crystal; symmetry; case; method; calculated max. energy gap near EF [eV]; calculated occupied-unoccupied gap [eV]; experimental value
sodium silver fluoride NaAgF₂; P6₃/mmc; neutral Na-on-Ag antisite, 32-atom supercell; DD-r2SCANH; 5.450; 5.450; -
chalcopyrite AgAlTe₂; -; substitutional As impurity at the Al site, substituted fraction x = 1/8; DD-RSH-CAM; 1.833; 1.833; undoped AgAlTe2 (I-42d): band gap 2.27 eV